DFT results

1. monoclinic Er2K2NpSe6 [C2/m, No. 12]: r2SCAN+rVV10 shifted to the HSE06 gap refractive index n for 589 nm light polarised normal to (001) 2.21, n(589 nm) at 12° from the a axis 2.49, refractive index for 589 nm light polarised at an angle of 12° to the b-axis 2.49
2. Ni4RhPd4 [I4/mmm]: r²SCAN total magnetic moment per atom 0.66 μB per atom
3. monoclinic Ca2IO6Os [C2/m, No. 12]: HSE max. abs. magnetic moment per Os atom (within atomic spheres) 0.38 μB
4. Ti4VIr3 [Pmmm]: r²SCAN average on-site plus induced spin moment μ_s per V 0.44 μB
5. monoclinic AsHNa2O4 [P2_1, No. 4]: r²SCAN electron effective mass m_n* (density of states) 0.49 m_e, electron effective density of states (Nc) at 300 K 8.6e+18 cm^-3, energy separation to the next conduction band 2.21 eV, m_h* 8.1 m_e, m*_DOS,h 7.2 m_e, valence-band effective DOS at 300 K 4.9e+20 cm^-3
6. orthorhombic Rh2SiSr [Pmmn, No. 59]: r²SCAN EFG tensor eigenvalue V_zz for Si 1.93 ×10²¹ V/m², asymmetry parameter η of the Si EFG tensor 0.73
7. Ni5P2 [Ibam]: r²SCAN absorptive part of the interband relative permittivity at 3 eV 9.1, absorptive part of the interband relative permittivity at 5 eV 7.2
8. monoclinic NaVO2(IO3)2·H2O [P2_1, No. 4]: r2SCAN+rVV10 incompressibility 33 GPa
9. trigonal Ag2LiPuSb2 [P-3m1, No. 164]: r²SCAN mean atomic volume 22.8 Å^3/atom
10. Ag6SeF5 [C2/m]: r²SCAN formation energy -0.99 eV/atom
11. tetragonal Bi2CLa2Sc2 [I4/mmm, No. 139]: r2SCAN+rVV10 total magnetic moment per atom 0.17 μB per atom
12. rhombohedral BiMg2O6Y [R3, No. 146]: HSE computed band gap 3.40 eV
13. orthorhombic Ba3Ga4Zn [Pmmn, No. 59]: r²SCAN absorptive part of the interband relative permittivity at 3 eV 13, absorptive part of the interband relative permittivity at 5 eV 5.4
14. monoclinic Ga5In2Mg4 [P2/m, No. 10]: r²SCAN elastic modulus c46 0.3 GPa
15. tetragonal AgMgSc4 [P4/mmm, No. 123]: r²SCAN mean net atomic charge of Mg from Bader analysis -0.71 e, mean net atomic charge of Ag from Bader analysis -1.70 e
16. hexagonal Ca3In5Pt [P-62m, No. 189]: r²SCAN formation energy -0.67 eV/atom
17. Ba2ZnSe3 [Pnma]: r2SCAN+rVV10 elastic modulus c44 24.1 GPa, elastic modulus c55 26.0 GPa, elastic modulus c66 31.1 GPa
18. orthorhombic LiP5 [Pna2_1, No. 33]: r2SCAN shifted to the HSE06 gap refractive index along the a axis at 589 nm 3.55, n_b(589 nm) 3.43, refractive index n_c at 589 nm 3.52
19. tetragonal AgBa2NNi [P4/mmm, No. 123]: r²SCAN EFG tensor eigenvalue V_zz for Ba -24.3 ×10²¹ V/m², asymmetry parameter η of the Ba EFG tensor 0.62, absolute value of eQV_zz/h at the barium nucleus 139 MHz, highest zero-field quadrupole resonance frequency of the Ba nuclei 73.7 MHz, EFG tensor eigenvalue V_zz for Ni -2.17 ×10²¹ V/m², asymmetry parameter η of the Ni EFG tensor 0.00
20. monoclinic Nb2O6Pd [C2/c, No. 15]: r²SCAN electron effective mass m_n* (density of states) 3.1 m_e, electron effective density of states (Nc) at 300 K 1.3e+20 cm^-3, energy separation to the next conduction band 0.00 eV, m_h* 4.9 m_e, m*_DOS,h 11 m_e, valence-band effective DOS at 300 K 9.7e+20 cm^-3
21. monoclinic AuFe2Pd6 [C2/m, No. 12]: r²SCAN PDOS(E_F) of iron 3d orbitals per eV per atom of Fe 0.96, PDOS(E_F) of palladium 4d orbitals per eV per atom of Pd 0.40, PDOS(E_F) of gold 5d orbitals per eV per atom of Au 0.12
22. triclinic C5H6Cl2GaN [P-1, No. 2]: r2SCAN+rVV10 formation energy -0.30 eV/atom
23. triclinic C34H20CaO8 [P-1, No. 2]: r2SCAN+rVV10 energy above the convex hull 184 meV atom⁻¹, crystal binding energy relative to isolated atoms 5.62 eV/atom, crystallographic density D_x 1.22 g/cc
24. (H3O)VF6 [P-1]: r2SCAN+rVV10 m_e* 33.00 m_e
25. BiAsTe3 [P21/m]: r2SCAN+rVV10 energy separation between the two highest valence bands 0.16 eV
26. tetragonal Hf2MnSb5Zr8 [I422, No. 97]: r²SCAN formation energy -0.68 eV/atom
27. YbMn2Sb2 [P-3m1]: r2SCAN+rVV10 absolute value of eQV_zz/h at the antimony nucleus 4.69 MHz, highest zero-field quadrupole resonance frequency of the Sb nuclei 1.41 MHz
28. tetragonal Al2CoTa [P4/mmm, No. 123]: r²SCAN plasma frequency 4.06 eV, r.m.s. Fermi speed 4.31 ×10⁵ m/s, figure of merit ρ_0λ 14.6 ×10⁻¹⁶ Ω m², lowest free-carrier plasma energy 2.82 eV, maximum plasma frequency 4.56 eV, electrical resistivity times electron mean free path (ρ·λ) for transport along the best axis 11.7 ×10⁻¹⁶ Ω m²
29. rhombohedral FOTb: r²SCAN number of electrons in occupied 5d states per Tb atom 1.1, barycentre of the filled part of the Tb 5d band referenced to the valence band edge E_v -2.52 eV, number of electrons in occupied 2p states per O atom 4.9, barycentre of the filled part of the O 2p band referenced to the valence band edge E_v -1.15 eV, number of electrons in occupied 2p states per F atom 5.6, barycentre of the filled part of the F 2p band referenced to the valence band edge E_v -3.97 eV
30. K4Dy3PuS8 [R-3m]: r2SCAN+rVV10 mean atomic volume 25.7 Å^3/atom
31. monoclinic Ca3HN3Si [C2/c, No. 15]: r2SCAN shifted to the HSE06 gap long-wavelength refractive index 2.12, high-frequency relative permittivity 4.50, RI at 589 nm 2.20, birefringence in the long-wavelength limit 0.053, optical birefringence at 589 nm 0.063, V-number 18
32. Zr4Pd3Pt [Pm]: r²SCAN mean net atomic charge of Zr from Bader analysis 1.65 e, mean net atomic charge of Pd from Bader analysis -1.53 e, mean net atomic charge of Pt from Bader analysis -2.00 e